Simulation summary

Q: What does r2SCAN+rVV10 give for AgHgScI₆ in #149?
A: The calculated density is 5.86 g/cm^3, the decomposition energy (negative if stable) is 59 meV/atom and the E_coh is 2.62 eV/atom.

Task: estimate the r2SCAN meta-GGA result for Li₂PbF₄ in #97.
Answer: calculated density 5.46 g/cm^3, decomposition energy (negative if stable) 113 meV/atom and E_coh 4.15 eV/atom

Task: estimate the r2SCAN+rVV10 result for ThBe2Si2 in I4/mmm.
Answer: calculated density 6.53 g/cm^3, decomposition energy (negative if stable) 75 meV/atom, E_coh 5.10 eV/atom and DOS at EF 0.36 per eV per atom

Task: estimate the DFT (PBEsol) result for CaIrB₂ in #62.
Answer: calculated density 8.66 g/cm^3 and DOS at EF 0.72 per eV per atom

Task: estimate the r2SCAN meta-GGA result for LiLuGe in #189.
Answer: calculated density 7.40 g/cm^3, decomposition energy (negative if stable) -83 meV/atom, E_coh 4.02 eV/atom and DOS at EF 0.05 per eV per atom

Task: estimate the r2SCAN+rVV10 result for LiAsH₂ in #113.
Answer: calculated density 2.40 g/cm^3 and E_coh 2.49 eV/atom

Task: estimate the r2SCAN+rVV10 result for CuInI4 in P-43m.
Answer: calculated density 4.86 g/cm^3, decomposition energy (negative if stable) 196 meV/atom, E_coh 2.38 eV/atom and DOS at EF 0.04 per eV per atom

Q: What does r2SCAN meta-GGA give for NaAs₃F₁₀ in #173?
A: The calculated density is 3.36 g/cm^3, the decomposition energy (negative if stable) is -1 meV/atom and the E_coh is 3.70 eV/atom.